Simulation summary

Compound, Space group, Theory, Direct absorption edge (α = 1 μm⁻¹) [eV], Calculated optical absorption onset relative to Eg [eV], Direct absorption edge (α = 10 μm⁻¹) [eV], "Linear absorption coefficient (direct transitions, 589 nm) [per μm]", Maximum theoretical PV efficiency for a 0.5-micrometer-thick absorber (direct absorption only) [%]
C13H14BClN4O4, P-1, r²SCAN+rVV10 shifted to the HSE06 gap, 4.34, 0.02, 4.36, 0.00, 0.0
Ca3FeAlHf2SiO12, I-42d, r²SCAN+U shifted to the HSE06 gap, 4.60, 0.12, 5.16, 0.00, 0.0